According to HSE06, Li5AgMo2Te3Se4 (P312) has a calculated band gap of 0.61 eV.